Relaxed structures from a DFT study of these cases:
- a 2-atom Ru cluster on Si(111), with one CH3 on each top Si atom
- a 3-atom Ru cluster on Si(111), with one CH3 on each top Si atom
- a 4-atom Ru cluster on Si(111), with one CH3 on each top Si atom
- a 5-atom Ru cluster on Si(111), with one CH3 on each top Si atom
- a 6-atom Ru cluster on Si(111), with one CH3 on each top Si atom

They can include metastable forms and reference structures, such as a clean host or a free molecule. Learned potentials proposed many of the starting structures, and made any amorphous part.

A slab (C9H36Ru2Si54), relaxed in r2SCAN+rVV10 with the first 27 atoms held:
101
Lattice="11.531 0 0 -5.7655 9.9861 0 0 0 29.4" pbc="T T F"
H 1.919 1.111 2
H 5.762 1.111 2
H 9.606 1.111 2
H -0.003 4.44 2
H 3.841 4.44 2
H 7.684 4.44 2
H -1.925 7.769 2
H 1.919 7.769 2
H 5.762 7.769 2
Si 1.919 1.111 3.496
Si 5.762 1.111 3.496
Si 9.606 1.111 3.496
Si -0.003 4.44 3.496
Si 3.841 4.44 3.496
Si 7.684 4.44 3.496
Si -1.925 7.769 3.496
Si 1.919 7.769 3.496
Si 5.762 7.769 3.496
Si 3.841 0.002 4.28
Si 7.684 0.002 4.28
Si 11.528 0.002 4.28
Si 1.919 3.33 4.28
Si 5.762 3.33 4.28
Si 9.606 3.33 4.28
Si -0.003 6.659 4.28
Si 3.841 6.659 4.28
Si 7.684 6.659 4.28
Si 3.869 0.033 6.599
Si 7.753 0.098 6.599
Si 11.43 0.058 6.609
Si 1.917 3.315 6.631
Si -1.936 3.381 6.629
Si 5.765 3.354 6.634
Si 0.021 6.713 6.646
Si 3.831 6.66 6.632
Si -3.832 6.763 6.639
Si -3.921 9.025 7.269
Si 3.851 2.22 7.418
Si -0.029 2.254 7.423
Si 7.687 2.279 7.437
Si 1.906 5.525 7.434
Si 0.174 8.93 7.365
Si 3.813 8.869 7.416
Si -1.98 5.528 7.529
Si 5.727 5.543 7.476
Ru -1.884 7.933 8.015
Ru 7.611 6.322 9.178
Si -3.834 8.786 9.608
Si -0.003 8.739 9.692
Si -0.013 2.114 9.77
Si 3.805 2.056 9.754
Si 7.625 2.12 9.778
Si 1.952 5.449 9.781
Si 5.528 5.377 9.788
Si 3.834 8.812 9.754
Si -1.871 5.255 9.871
Si 1.889 0.945 10.53
Si 5.719 0.947 10.529
Si -2.003 7.541 10.502
Si 5.71 7.583 10.488
Si 1.913 7.662 10.546
Si 9.575 1.04 10.556
Si 0.09 4.306 10.614
Si 7.661 4.3 10.622
Si 3.755 4.213 10.655
C 1.893 0.986 12.434
C 5.722 0.997 12.435
C -2.022 7.729 12.398
C 5.808 7.7 12.385
C 9.574 1.053 12.461
C 0.022 4.338 12.515
C 7.545 4.387 12.52
C 1.899 7.694 12.45
C 3.755 4.286 12.553
H 6.295 8.617 12.718
H -1.555 8.67 12.691
H 2.505 0.184 12.847
H 0.882 0.881 12.83
H 4.712 0.893 12.835
H 8.565 0.903 12.849
H 2.294 1.935 12.792
H 6.127 1.947 12.79
H 9.941 2.007 12.843
H -1.014 4.247 12.848
H 6.346 6.852 12.808
H 0.889 7.538 12.833
H -3.04 7.712 12.789
H 4.793 7.697 12.792
H 2.262 8.65 12.831
H 6.333 0.194 12.851
H 10.21 0.261 12.861
H 0.589 3.512 12.948
H 6.516 4.385 12.883
H 4.174 5.237 12.89
H 0.424 5.274 12.907
H 8.034 5.29 12.889
H -1.458 6.915 12.858
H 2.54 6.908 12.856
H 4.354 3.48 12.978
H 8.058 3.527 12.956
H 2.743 4.206 12.951

A slab (C9H36Ru2Si54), relaxed in r2SCAN+rVV10 with the first 27 atoms held:
101
Lattice="11.531 0 0 -5.7655 9.9861 0 0 0 29.4" pbc="T T F"
H 1.919 1.111 2
H 5.762 1.111 2
H 9.606 1.111 2
H -0.003 4.44 2
H 3.841 4.44 2
H 7.684 4.44 2
H -1.925 7.769 2
H 1.919 7.769 2
H 5.762 7.769 2
Si 1.919 1.111 3.496
Si 5.762 1.111 3.496
Si 9.606 1.111 3.496
Si -0.003 4.44 3.496
Si 3.841 4.44 3.496
Si 7.684 4.44 3.496
Si -1.925 7.769 3.496
Si 1.919 7.769 3.496
Si 5.762 7.769 3.496
Si 3.841 0.002 4.28
Si 7.684 0.002 4.28
Si 11.528 0.002 4.28
Si 1.919 3.33 4.28
Si 5.762 3.33 4.28
Si 9.606 3.33 4.28
Si -0.003 6.659 4.28
Si 3.841 6.659 4.28
Si 7.684 6.659 4.28
Si 3.848 0.013 6.632
Si 1.907 3.341 6.631
Si 5.798 3.284 6.646
Si 9.621 3.29 6.6
Si -3.766 6.591 6.638
Si 3.889 6.643 6.63
Si 0.09 6.719 6.609
Si 1.97 9.881 6.599
Si -5.745 9.972 6.634
Si -1.759 5.538 7.273
Si 7.639 2.042 7.367
Si -0.007 2.211 7.418
Si 3.827 2.247 7.435
Si 1.957 5.557 7.423
Si 3.892 8.847 7.437
Si 0.004 8.91 7.416
Si 5.772 5.609 7.529
Si -3.83 8.911 7.476
Ru 7.811 4.321 8.014
Ru 7.435 6.89 9.176
Si -2.016 5.583 9.612
Si 7.565 2.289 9.694
Si 3.736 2.245 9.781
Si -0.129 2.336 9.754
Si 1.828 5.612 9.77
Si -0.056 8.918 9.754
Si 3.786 8.977 9.778
Si -3.878 9.169 9.788
Si 5.483 5.649 9.874
Si 5.672 1.17 10.547
Si 9.487 1.229 10.529
Si -0.135 4.55 10.532
Si 7.522 4.619 10.506
Si -2.06 7.911 10.488
Si 3.676 4.429 10.612
Si 1.874 7.831 10.556
Si 5.658 7.859 10.623
Si 1.764 1.301 10.655
C 9.528 1.202 12.435
C -0.1 4.524 12.436
C 7.695 4.541 12.402
C -2.006 7.762 12.384
C 5.706 1.163 12.452
C 3.74 4.47 12.513
C 1.885 7.824 12.461
C 5.79 7.912 12.521
C 1.827 1.26 12.552
H 8.287 3.672 12.693
H -1.462 6.876 12.714
H 6.352 0.37 12.831
H 10.148 0.376 12.79
H 6.078 2.114 12.837
H 9.943 2.128 12.835
H 0.524 3.703 12.793
H 4.181 5.411 12.848
H 8.18 5.436 12.793
H 0.314 5.453 12.832
H 2.527 7.029 12.843
H -3.01 7.725 12.808
H -1.497 8.637 12.795
H 2.443 0.424 12.888
H 4.705 1.001 12.857
H 8.527 1.075 12.851
H 4.348 3.652 12.903
H -1.099 4.394 12.85
H 2.742 4.394 12.948
H 6.709 4.447 12.862
H 6.326 7.036 12.89
H 0.881 7.669 12.86
H 2.259 8.773 12.85
H 6.301 8.804 12.886
H 0.828 1.14 12.976
H 2.259 2.178 12.954
H 4.787 7.897 12.955

A slab (C9H36Ru2Si54), relaxed in PBEsol with the first 27 atoms held:
101
Lattice="11.531 0 0 -5.7655 9.9861 0 0 0 29.4" pbc="T T F"
H 1.919 1.111 2
H 5.762 1.111 2
H 9.606 1.111 2
H -0.003 4.44 2
H 3.841 4.44 2
H 7.684 4.44 2
H -1.925 7.769 2
H 1.919 7.769 2
H 5.762 7.769 2
Si 1.919 1.111 3.496
Si 5.762 1.111 3.496
Si 9.606 1.111 3.496
Si -0.003 4.44 3.496
Si 3.841 4.44 3.496
Si 7.684 4.44 3.496
Si -1.925 7.769 3.496
Si 1.919 7.769 3.496
Si 5.762 7.769 3.496
Si 3.841 0.002 4.28
Si 7.684 0.002 4.28
Si 11.528 0.002 4.28
Si 1.919 3.33 4.28
Si 5.762 3.33 4.28
Si 9.606 3.33 4.28
Si -0.003 6.659 4.28
Si 3.841 6.659 4.28
Si 7.684 6.659 4.28
Si 3.881 0.035 6.598
Si 7.768 0.112 6.593
Si 11.421 0.071 6.603
Si 1.917 3.318 6.627
Si -1.935 3.392 6.624
Si 5.764 3.358 6.63
Si 0.018 6.725 6.644
Si 3.831 6.66 6.629
Si -3.835 6.78 6.635
Si -3.924 9.042 7.247
Si 3.851 2.222 7.412
Si -0.031 2.265 7.419
Si 7.689 2.291 7.433
Si 1.902 5.529 7.427
Si 0.185 8.944 7.351
Si 3.814 8.868 7.411
Si -1.98 5.534 7.525
Si 5.73 5.544 7.471
Ru -1.879 7.936 8.013
Ru 7.606 6.317 9.154
Si -3.839 8.778 9.58
Si 3.803 2.04 9.743
Si -0.002 8.728 9.674
Si 3.84 8.808 9.745
Si -0.013 2.11 9.762
Si 7.621 2.115 9.769
Si 1.957 5.444 9.771
Si 5.517 5.36 9.779
Si -1.872 5.232 9.86
Si 1.886 0.931 10.518
Si 5.718 0.934 10.517
Si 9.575 1.038 10.546
Si -2.003 7.522 10.475
Si 5.715 7.567 10.469
Si 1.917 7.658 10.532
Si 0.098 4.299 10.609
Si 7.648 4.298 10.606
Si 3.746 4.193 10.651
C 1.89 0.973 12.421
C 5.724 0.989 12.422
C -2.032 7.738 12.366
C 1.901 7.69 12.437
C 5.82 7.693 12.364
C 9.574 1.049 12.451
C 0.025 4.335 12.509
C 3.75 4.271 12.548
C 7.537 4.391 12.503
H -1.592 8.706 12.649
H 6.294 8.63 12.693
H 2.538 0.186 12.837
H 6.372 0.203 12.841
H 0.874 0.831 12.821
H 4.71 0.848 12.828
H 8.562 0.855 12.841
H 2.262 1.946 12.779
H 6.099 1.963 12.774
H 9.904 2.026 12.835
H -1.017 4.204 12.842
H 6.382 6.849 12.79
H -1.435 6.939 12.835
H 2.58 6.925 12.844
H 0.888 7.49 12.82
H -3.059 7.689 12.757
H 4.798 7.669 12.778
H 2.224 8.67 12.819
H 10.248 0.276 12.852
H 0.627 3.522 12.946
H 8.078 3.537 12.943
H 6.499 4.362 12.87
H 4.141 5.245 12.884
H 0.396 5.294 12.902
H 8.008 5.316 12.871
H 4.384 3.478 12.974
H 2.732 4.156 12.95

A slab (C9H36Ru2Si54), relaxed in rev-vdW-DF2 with the first 27 atoms held:
101
Lattice="11.531 0 0 -5.7655 9.9861 0 0 0 29.4" pbc="T T F"
H 1.919 1.111 2
H 5.762 1.111 2
H 9.606 1.111 2
H -0.003 4.44 2
H 3.841 4.44 2
H 7.684 4.44 2
H -1.925 7.769 2
H 1.919 7.769 2
H 5.762 7.769 2
Si 1.919 1.111 3.496
Si 5.762 1.111 3.496
Si 9.606 1.111 3.496
Si -0.003 4.44 3.496
Si 3.841 4.44 3.496
Si 7.684 4.44 3.496
Si -1.925 7.769 3.496
Si 1.919 7.769 3.496
Si 5.762 7.769 3.496
Si 3.841 0.002 4.28
Si 7.684 0.002 4.28
Si 11.528 0.002 4.28
Si 1.919 3.33 4.28
Si 5.762 3.33 4.28
Si 9.606 3.33 4.28
Si -0.003 6.659 4.28
Si 3.841 6.659 4.28
Si 7.684 6.659 4.28
Si 3.871 0.029 6.606
Si 7.763 0.108 6.607
Si 11.421 0.07 6.617
Si 1.918 3.314 6.64
Si -1.937 3.386 6.636
Si 5.763 3.353 6.643
Si 3.83 6.66 6.641
Si -3.843 6.77 6.646
Si 0.027 6.721 6.654
Si -3.933 9.033 7.282
Si 3.85 2.216 7.435
Si -0.031 2.263 7.444
Si 0.186 8.937 7.384
Si 3.813 8.868 7.436
Si 7.688 2.287 7.46
Si 1.905 5.524 7.452
Si 5.726 5.54 7.494
Si -1.98 5.523 7.556
Ru -1.881 7.922 8.029
Ru 7.613 6.31 9.213
Si -3.841 8.78 9.636
Si 0 8.729 9.722
Si 3.805 2.044 9.779
Si -0.013 2.113 9.798
Si 7.622 2.118 9.808
Si 1.958 5.446 9.808
Si 5.516 5.372 9.815
Si 3.837 8.813 9.783
Si -1.861 5.239 9.906
Si -1.997 7.539 10.54
Si 5.706 7.577 10.528
Si 1.887 0.938 10.564
Si 5.719 0.938 10.564
Si 9.575 1.041 10.59
Si 1.92 7.658 10.581
Si 3.751 4.198 10.692
Si 0.103 4.301 10.659
Si 7.663 4.293 10.666
C -2.023 7.719 12.448
C 5.798 7.689 12.435
C 1.892 0.979 12.478
C 5.723 0.992 12.479
C 9.576 1.05 12.505
C 1.903 7.685 12.496
C 0.026 4.333 12.568
C 3.758 4.278 12.6
C 7.548 4.379 12.573
H 2.276 1.943 12.84
H 6.109 1.958 12.835
H -3.048 7.679 12.838
H 4.777 7.676 12.846
H 6.283 8.615 12.774
H -1.569 8.672 12.752
H 2.527 0.184 12.891
H 6.356 0.198 12.898
H 10.239 0.269 12.905
H 0.877 0.849 12.878
H 4.709 0.864 12.884
H 8.564 0.868 12.896
H 9.918 2.02 12.892
H -1.016 4.22 12.901
H 6.512 4.366 12.939
H 4.162 5.245 12.935
H 8.033 5.293 12.945
H 6.347 6.837 12.858
H -1.44 6.904 12.904
H 2.57 6.911 12.903
H 0.889 7.499 12.88
H 2.239 8.657 12.883
H 0.611 3.512 13.008
H 4.379 3.479 13.027
H 8.073 3.516 13.011
H 2.742 4.178 13.005
H 0.41 5.283 12.966

A slab (C9H36Ru3Si54, net moment 0.5 μB), relaxed in r2SCAN+rVV10 with the first 27 atoms held:
102
Lattice="11.531 0 0 -5.7655 9.9861 0 0 0 29.4" pbc="T T F"
H 1.919 1.111 2
H 5.762 1.111 2
H 9.606 1.111 2
H -0.003 4.44 2
H 3.841 4.44 2
H 7.684 4.44 2
H -1.925 7.769 2
H 1.919 7.769 2
H 5.762 7.769 2
Si 1.919 1.111 3.496
Si 5.762 1.111 3.496
Si 9.606 1.111 3.496
Si -0.003 4.44 3.496
Si 3.841 4.44 3.496
Si 7.684 4.44 3.496
Si -1.925 7.769 3.496
Si 1.919 7.769 3.496
Si 5.762 7.769 3.496
Si 3.841 0.002 4.28
Si 7.684 0.002 4.28
Si 11.528 0.002 4.28
Si 1.919 3.33 4.28
Si 5.762 3.33 4.28
Si 9.606 3.33 4.28
Si -0.003 6.659 4.28
Si 3.841 6.659 4.28
Si 7.684 6.659 4.28
Si 3.806 0.005 6.627
Si 7.675 0.007 6.62
Si -1.892 3.305 6.574
Si 5.745 3.352 6.627
Si -3.837 6.65 6.629
Si 0.033 6.646 6.575
Si 11.499 0.038 6.656
Si 1.89 3.352 6.662
Si 3.795 6.666 6.655
Si 3.828 2.228 7.411
Si 7.647 2.224 7.393
Si -1.85 5.505 7.389
Si 5.749 5.577 7.375
Si -3.881 8.87 7.378
Si -0.029 8.918 7.395
Si 3.819 8.889 7.422
Si 0.01 2.243 7.52
Si 1.903 5.538 7.519
Ru 9.583 3.253 8.976
Ru 0.059 6.728 8.978
Ru -2.927 6.142 9.347
Si 7.592 2.132 9.743
Si 5.949 5.592 9.705
Si -3.795 8.682 9.71
Si 0.014 9.022 9.741
Si 3.839 2.219 9.757
Si 3.804 8.897 9.769
Si 0.097 2.231 9.968
Si 1.954 5.472 9.978
Si -1.045 5.048 10.161
Si 2.004 0.928 10.525
Si 4.025 4.453 10.526
Si 5.726 7.779 10.537
Si 9.602 1.131 10.574
Si 7.85 4.324 10.578
Si -1.725 7.688 10.59
Si 1.891 7.77 10.574
Si 5.722 1.152 10.652
Si 0.589 4.095 11.418
C 2.101 0.809 12.419
C 4.096 4.445 12.434
C 5.725 7.745 12.439
C 5.774 1.196 12.543
C 9.581 1.155 12.48
C 7.947 4.353 12.473
C -1.65 7.588 12.485
C 1.798 7.803 12.476
H 2.984 0.233 12.7
H 1.229 0.292 12.823
H 3.658 3.533 12.842
H 8.989 4.317 12.803
H 5.129 4.505 12.781
H 3.546 5.294 12.845
H 7.53 5.298 12.828
H -1.361 6.582 12.8
H 1.104 7.046 12.844
H 5.018 7.001 12.808
H 6.712 7.491 12.828
H 5.435 8.714 12.849
H 8.918 0.376 12.863
H 6.791 1.032 12.901
H 10.582 0.964 12.872
H 2.171 1.786 12.895
H 9.245 2.115 12.871
H 5.439 2.168 12.906
H 7.402 3.534 12.944
H 2.784 7.588 12.892
H -2.642 7.784 12.897
H -0.95 8.3 12.921
H 1.473 8.773 12.857
H 5.127 0.435 12.979
C 0.694 3.983 13.308
H -0.007 3.225 13.664
H 1.686 3.743 13.685
H 0.398 4.946 13.732

A slab (C9H36Ru3Si54, net moment 1 μB), relaxed in r2SCAN+rVV10 with the first 27 atoms held:
102
Lattice="11.531 0 0 -5.7655 9.9861 0 0 0 29.4" pbc="T T F"
H 1.919 1.111 2
H 5.762 1.111 2
H 9.606 1.111 2
H -0.003 4.44 2
H 3.841 4.44 2
H 7.684 4.44 2
H -1.925 7.769 2
H 1.919 7.769 2
H 5.762 7.769 2
Si 1.919 1.111 3.496
Si 5.762 1.111 3.496
Si 9.606 1.111 3.496
Si -0.003 4.44 3.496
Si 3.841 4.44 3.496
Si 7.684 4.44 3.496
Si -1.925 7.769 3.496
Si 1.919 7.769 3.496
Si 5.762 7.769 3.496
Si 3.841 0.002 4.28
Si 7.684 0.002 4.28
Si 11.528 0.002 4.28
Si 1.919 3.33 4.28
Si 5.762 3.33 4.28
Si 9.606 3.33 4.28
Si -0.003 6.659 4.28
Si 3.841 6.659 4.28
Si 7.684 6.659 4.28
Si 3.841 0.017 6.596
Si 7.806 0.115 6.584
Si 11.422 0.11 6.588
Si 1.913 3.314 6.638
Si 5.766 3.309 6.639
Si -1.923 3.411 6.644
Si 3.843 6.66 6.637
Si 0.038 6.765 6.644
Si -3.883 6.745 6.654
Si -4 8.986 7.297
Si 0.154 9.009 7.273
Si 3.837 2.19 7.423
Si 1.927 5.513 7.444
Si 3.846 8.863 7.421
Si -0.027 2.274 7.458
Si 7.711 2.276 7.452
Si 5.749 5.503 7.453
Si -1.919 5.541 7.584
Ru -1.908 7.875 7.992
Ru -0.084 6.166 9.306
Ru 7.749 6.18 9.309
Si -3.945 8.685 9.581
Si 0.058 8.691 9.553
Si 3.841 1.934 9.753
Si 0.037 2.025 9.802
Si 7.649 2.025 9.794
Si 2.089 5.343 9.787
Si 5.537 5.338 9.796
Si 3.833 8.745 9.762
Si -1.96 4.904 9.933
Si -1.931 7.398 10.371
Si 1.929 0.818 10.537
Si 5.76 0.819 10.53
Si 1.942 7.536 10.535
Si 9.608 0.962 10.577
Si 5.715 7.546 10.556
Si 3.802 4.079 10.672
Si 0.081 4.171 10.733
Si 7.44 4.162 10.702
C -1.912 7.635 12.249
C 1.93 0.868 12.44
C 5.743 0.869 12.433
C 1.87 7.612 12.433
C 9.607 0.993 12.481
C 5.786 7.601 12.458
C 0.137 4.245 12.63
C 3.829 4.171 12.565
C 7.529 4.236 12.601
H -0.893 7.758 12.619
H -2.508 8.491 12.568
H -2.341 6.738 12.707
H 5.126 0.069 12.845
H 2.937 0.747 12.843
H 6.751 0.767 12.839
H 1.538 1.824 12.792
H 5.338 1.82 12.781
H 1.291 6.78 12.836
H 2.883 7.55 12.838
H 6.815 7.525 12.813
H 1.425 8.541 12.789
H 5.363 8.535 12.831
H 1.303 0.076 12.852
H 8.957 0.215 12.886
H 10.611 0.83 12.876
H 9.252 1.957 12.85
H 4.851 4.082 12.934
H 8.571 4.264 12.93
H 3.427 5.127 12.905
H 5.216 6.778 12.894
H 3.237 3.369 13.007
H 1.157 4.261 13.016
H -0.37 5.146 12.979
H 7.035 5.133 12.977
H -0.374 3.379 13.056
H 7.06 3.363 13.059

A slab (C9H36Ru3Si54, net moment 1 μB), relaxed in r2SCAN+rVV10 with the first 27 atoms held:
102
Lattice="11.531 0 0 -5.7655 9.9861 0 0 0 29.4" pbc="T T F"
H 1.919 1.111 2
H 5.762 1.111 2
H 9.606 1.111 2
H -0.003 4.44 2
H 3.841 4.44 2
H 7.684 4.44 2
H -1.925 7.769 2
H 1.919 7.769 2
H 5.762 7.769 2
Si 1.919 1.111 3.496
Si 5.762 1.111 3.496
Si 9.606 1.111 3.496
Si -0.003 4.44 3.496
Si 3.841 4.44 3.496
Si 7.684 4.44 3.496
Si -1.925 7.769 3.496
Si 1.919 7.769 3.496
Si 5.762 7.769 3.496
Si 3.841 0.002 4.28
Si 7.684 0.002 4.28
Si 11.528 0.002 4.28
Si 1.919 3.33 4.28
Si 5.762 3.33 4.28
Si 9.606 3.33 4.28
Si -0.003 6.659 4.28
Si 3.841 6.659 4.28
Si 7.684 6.659 4.28
Si 3.843 0.016 6.596
Si 7.805 0.115 6.585
Si 11.422 0.114 6.586
Si 1.913 3.315 6.638
Si 5.765 3.309 6.639
Si -1.926 3.413 6.644
Si 3.843 6.662 6.638
Si 0.036 6.761 6.645
Si -3.884 6.748 6.654
Si -4 8.989 7.294
Si 0.153 9.006 7.274
Si 3.836 2.189 7.424
Si 1.928 5.513 7.446
Si 3.847 8.864 7.42
Si -0.028 2.278 7.456
Si 7.709 2.276 7.454
Si 5.75 5.504 7.453
Si -1.918 5.54 7.585
Ru -1.911 7.872 8
Ru -0.083 6.164 9.31
Ru 7.748 6.176 9.315
Si -3.941 8.683 9.576
Si 0.06 8.692 9.555
Si 3.838 1.936 9.754
Si 0.035 2.024 9.8
Si 7.645 2.026 9.796
Si 2.094 5.347 9.788
Si 5.54 5.338 9.797
Si 3.835 8.745 9.761
Si -1.956 4.897 9.932
Si -1.927 7.393 10.374
Si 1.927 0.816 10.534
Si 5.755 0.82 10.531
Si 1.944 7.542 10.536
Si 9.606 0.962 10.577
Si 5.718 7.544 10.555
Si 3.805 4.08 10.674
Si 0.094 4.168 10.731
Si 7.45 4.163 10.71
C -1.911 7.642 12.25
C 1.929 0.867 12.437
C 5.744 0.868 12.434
C 1.875 7.613 12.434
C 9.61 0.994 12.481
C 5.791 7.604 12.457
C 0.138 4.243 12.628
C 3.83 4.171 12.567
C 7.523 4.234 12.61
H -0.892 7.758 12.622
H -2.501 8.505 12.563
H -2.348 6.751 12.712
H 5.13 0.067 12.848
H 2.937 0.748 12.838
H 6.753 0.768 12.836
H 1.537 1.823 12.788
H 5.338 1.818 12.784
H 9.255 1.958 12.85
H 1.295 6.781 12.835
H 2.888 7.548 12.839
H 6.821 7.534 12.81
H 1.431 8.543 12.793
H 5.364 8.537 12.829
H 1.303 0.074 12.851
H 8.963 0.215 12.888
H 10.616 0.834 12.872
H 4.85 4.068 12.94
H 8.562 4.273 12.947
H 3.439 5.132 12.906
H 5.225 6.779 12.895
H 3.227 3.376 13.006
H 1.155 4.27 13.021
H -0.379 5.142 12.972
H 7.016 5.125 12.985
H -0.368 3.375 13.053
H 7.06 3.356 13.064

A slab (C9H36Ru3Si54, net moment 1 μB), relaxed in r2SCAN+rVV10 with the first 27 atoms held:
102
Lattice="11.531 0 0 -5.7655 9.9861 0 0 0 29.4" pbc="T T F"
H 1.919 1.111 2
H 5.762 1.111 2
H 9.606 1.111 2
H -0.003 4.44 2
H 3.841 4.44 2
H 7.684 4.44 2
H -1.925 7.769 2
H 1.919 7.769 2
H 5.762 7.769 2
Si 1.919 1.111 3.496
Si 5.762 1.111 3.496
Si 9.606 1.111 3.496
Si -0.003 4.44 3.496
Si 3.841 4.44 3.496
Si 7.684 4.44 3.496
Si -1.925 7.769 3.496
Si 1.919 7.769 3.496
Si 5.762 7.769 3.496
Si 3.841 0.002 4.28
Si 7.684 0.002 4.28
Si 11.528 0.002 4.28
Si 1.919 3.33 4.28
Si 5.762 3.33 4.28
Si 9.606 3.33 4.28
Si -0.003 6.659 4.28
Si 3.841 6.659 4.28
Si 7.684 6.659 4.28
Si 3.999 0.076 6.579
Si 7.683 0.136 6.581
Si 11.367 0.078 6.579
Si 1.92 3.29 6.628
Si -1.931 3.384 6.633
Si 5.769 3.384 6.632
Si 0.036 6.654 6.635
Si 3.803 6.654 6.635
Si -3.848 6.776 6.704
Si -3.848 9.179 7.089
Si -0.03 2.236 7.426
Si 3.869 2.234 7.424
Si 7.685 2.302 7.449
Si 0.185 8.863 7.385
Si 3.652 8.864 7.381
Si 1.92 5.481 7.462
Si -1.873 5.52 7.569
Si 5.709 5.52 7.57
Ru -1.969 7.987 7.979
Ru 5.805 7.99 7.984
Ru 7.684 6.298 9.201
Si -3.845 8.67 9.451
Si 0.025 8.71 9.711
Si 3.81 8.711 9.705
Si 3.81 1.949 9.751
Si 0.03 1.952 9.754
Si 7.688 2.069 9.789
Si 1.921 5.33 9.809
Si 5.59 5.146 9.874
Si -1.753 5.154 9.877
Si -1.842 7.373 10.441
Si 5.668 7.359 10.431
Si 1.92 0.769 10.505
Si 5.765 0.916 10.537
Si 9.607 0.912 10.538
Si 1.921 7.553 10.539
Si 0.129 4.086 10.688
Si 3.71 4.08 10.688
Si 7.69 4.236 10.668
C -2.01 7.729 12.305
C 5.846 7.703 12.29
C 1.912 0.871 12.407
C 9.601 0.949 12.444
C 5.758 0.968 12.443
C 1.925 7.624 12.441
H 6.328 8.653 12.517
C 0.08 4.176 12.587
C 3.758 4.183 12.583
C 7.694 4.337 12.57
H -3.047 7.707 12.638
H -1.576 8.692 12.571
H 2.339 1.826 12.717
H 4.849 7.714 12.738
H 0.896 0.816 12.801
H 8.587 0.832 12.831
H 4.745 0.881 12.839
H 6.177 1.911 12.8
H 9.99 1.899 12.813
H 6.422 6.9 12.754
H -1.461 6.954 12.847
H 0.92 7.458 12.834
H 2.274 8.593 12.802
H 2.499 0.075 12.864
H 10.214 0.147 12.857
H 6.352 0.154 12.863
H -0.952 4.107 12.935
H 0.487 5.128 12.933
H 4.178 5.147 12.881
H 8.183 5.254 12.904
H 2.582 6.856 12.853
H 4.388 3.395 12.999
H 8.237 3.49 12.994
H 2.766 4.098 13.027
H 6.681 4.326 12.976
H 0.647 3.369 13.051

A slab (C9H36Ru3Si54, net moment 0.8 μB), relaxed in PBEsol with the first 27 atoms held:
102
Lattice="11.531 0 0 -5.7655 9.9861 0 0 0 29.4" pbc="T T F"
H 1.919 1.111 2
H 5.762 1.111 2
H 9.606 1.111 2
H -0.003 4.44 2
H 3.841 4.44 2
H 7.684 4.44 2
H -1.925 7.769 2
H 1.919 7.769 2
H 5.762 7.769 2
Si 1.919 1.111 3.496
Si 5.762 1.111 3.496
Si 9.606 1.111 3.496
Si -0.003 4.44 3.496
Si 3.841 4.44 3.496
Si 7.684 4.44 3.496
Si -1.925 7.769 3.496
Si 1.919 7.769 3.496
Si 5.762 7.769 3.496
Si 3.841 0.002 4.28
Si 7.684 0.002 4.28
Si 11.528 0.002 4.28
Si 1.919 3.33 4.28
Si 5.762 3.33 4.28
Si 9.606 3.33 4.28
Si -0.003 6.659 4.28
Si 3.841 6.659 4.28
Si 7.684 6.659 4.28
Si 3.838 0.02 6.595
Si 7.823 0.145 6.577
Si 11.398 0.138 6.58
Si 1.914 3.32 6.633
Si 5.766 3.317 6.633
Si -1.922 3.42 6.635
Si 3.842 6.669 6.632
Si 0.041 6.789 6.648
Si -3.881 6.77 6.656
Si -4.011 9.02 7.272
Si 0.165 9.039 7.253
Si 3.838 2.198 7.415
Si 1.93 5.518 7.438
Si 5.747 5.512 7.444
Si 3.843 8.87 7.418
Si -0.029 2.295 7.457
Si 7.713 2.299 7.452
Si -1.918 5.546 7.55
Ru -1.911 7.872 7.991
Ru -0.058 6.169 9.273
Ru 7.729 6.178 9.267
Si -3.936 8.672 9.543
Si 0.064 8.672 9.52
Si 3.845 1.901 9.738
Si 0.046 2.032 9.795
Si 7.645 2.033 9.787
Si -1.957 4.826 9.836
Si 2.131 5.337 9.767
Si 5.5 5.345 9.772
Si 3.833 8.754 9.756
Si -1.93 7.331 10.34
Si 1.928 0.795 10.523
Si 5.768 0.793 10.517
Si 1.946 7.524 10.515
Si 5.721 7.541 10.527
Si 9.611 0.978 10.567
Si 3.81 4.035 10.676
Si 0.111 4.191 10.703
Si 7.425 4.184 10.675
C -1.912 7.615 12.211
C 1.927 0.848 12.425
C 5.744 0.847 12.419
C 1.863 7.603 12.412
C 5.8 7.603 12.429
C 9.605 1.004 12.472
H -2.539 8.47 12.506
C 3.832 4.139 12.566
C 0.138 4.259 12.599
C 7.52 4.258 12.571
H -0.886 7.778 12.574
H -2.317 6.709 12.694
H 1.271 0.066 12.837
H 5.093 0.059 12.829
H 2.939 0.7 12.833
H 6.755 0.712 12.832
H 1.556 1.824 12.777
H 5.364 1.821 12.767
H 9.279 1.988 12.845
H 1.275 6.763 12.813
H 2.883 7.54 12.825
H 6.839 7.522 12.782
H 1.412 8.543 12.764
H 5.379 8.551 12.8
H 8.922 0.239 12.873
H 10.612 0.804 12.869
H 4.862 4.032 12.942
H 8.573 4.292 12.895
H 3.443 5.113 12.902
H 5.219 6.778 12.872
H 3.219 3.34 13.012
H -0.379 3.381 13.017
H 7.056 3.37 13.03
H 1.166 4.273 12.995
H -0.376 5.167 12.952
H 7.017 5.159 12.954
